Simulation summary

| Compound | Space group | System | Theory | Remark | Result | observed |
|---|---|---|---|---|---|---|
| TiFe2Ga | Fm-3m, No. 225 | - | MS1 | doubtful | net moment 0.7 μB/atom | - |
| Sb4SeO7 | P-1, No. 2 | - | r2SCAN+D3(BJ) | doubtful: it includes the strain energy of another functional's geometry | energy of formation -1.3 eV/atom | - |
| Ca2BiI | R-3m | - | TASK | - | mean electron mass 0.45 m_e | - |
| Sb8S9 | R-3m | - | SevenNet-l3i5+D3(BJ) (machine-learned potential) | - | lowest optical phonon at the zone centre (negative if imaginary) 23.68 cm⁻¹ | - |
| ZrNbV2N4 | P4/mmm, No. 123 | - | DFT-PBEsol | - | density of states within about 0.2 eV of the Fermi level 0.739 states/eV per atom; spin polarisation near the Fermi level 18.95 %; largest spin moment on one atom 0.445 μB | - |
| chalcopyrite-type CuPN2 | - | - | DD-PBE0 | - | calculated band gap 3.2 eV | - |
| Cu2Sb-type manganese aluminum germanide | P4/nmm, No. 129 | +0.5% uniaxial strain along [100] | hybrid DFT (HSE06) | - | density of states within about 0.2 eV of the Fermi level 0.259 states/eV per atom; spin polarisation near the Fermi level -11.43 %; largest spin moment on one atom 3.855 μB | unstrained MnAlGe (Cu2Sb type, P4/nmm): ordered moment = 1.7 μB (for Mn, M(I) site) |
| Sr3Sc4O9 | R3 | - | DFT-PBEsol | doubtful | hole mass (harmonic mean over directions) 1.602 m_e | - |
| Fr2SnH6 | P-3m1, No. 164 | - | hybrid DFT (HSE06) | - | calculated band gap 2.3 eV | - |
| Ir4CoAl5 | P4/mmm, No. 123 | - | DFT (r2SCAN) | - | net moment 0.1 μB/atom | - |
| VCr7 | P4/mmm, No. 123 | - | DFT (r2SCAN) | - | volume 12 Å³/atom | - |
| Cd2SnGeP3As | Pm, No. 6 | - | DFT (r2SCAN) | - | volume 25 Å³/atom | - |